Computed values

## β-Ga₂O₃, Ag at the Ga position, charge -1, spin 1/2, on the Ga site with 6 O at a mean 2.00 Å, about C1 symmetry, nucleus: Ga with 6 O at 1.95 to 2.10 Å, 3.14 Å from the atom with the most spin
PBEsol on HSE06 geometries results
remark: the isotropic part lacks core polarization
isotropic ⁶⁹Ga hyperfine coupling a: -20.7 MHz
axial ⁶⁹Ga hyperfine coupling b (A∥ = a + 2b): -0.33 MHz

## wurtzite GaN, Cd-Si pair (Cd_Ga–Si_Ga), charge +1, spin 1/2, about C1 symmetry, nucleus: Ga with 4 N at 1.92 to 1.99 Å, 1.95 Å from the atom with the most spin
PBEsol on HSE06 geometries results
remark: the isotropic part lacks core polarization
isotropic ⁶⁹Ga hyperfine coupling a: -46.7 MHz
axial ⁶⁹Ga hyperfine coupling b (A∥ = a + 2b): 1.56 MHz

## zinc-blende GaAs (space group F-43m), Zn-vacancy pair (Zn_Ga–Va_As), charge -1, spin 1/2, about Cs symmetry, nucleus: Ga with 4 As at 2.45 to 2.46 Å, 4.14 Å from the atom with the most spin, mean of 2 alike
PBEsol on HSE06 geometries results
remark: this charge is never the stable one; the isotropic part lacks core polarization
isotropic ⁶⁹Ga hyperfine coupling a: 157 MHz
axial ⁶⁹Ga hyperfine coupling b (A∥ = a + 2b): 5.23 MHz

## 3C-GaP, Sn at the P position, charge 0, spin 1/2, about C1 symmetry, nucleus: Ga with 3 P at 2.35 to 2.36 Å and 1 Sn at 2.52 Å, 2.52 Å from the atom with the most spin
HSE06 hybrid DFT results
remark: the isotropic part lacks core polarization
isotropic ⁶⁹Ga hyperfine coupling a: -44.9 MHz
axial ⁶⁹Ga hyperfine coupling b (A∥ = a + 2b): -0.50 MHz